Calculated properties

cubic BAs (+3.38% shear strain between [110] and [001]) was studied in DFT (PBEsol), where its hole mass (harmonic mean over directions) equals 0.243 m_e, its energy relative to the unstrained cell equals 7.231 meV/atom and its shear stress equals 5.027 GPa.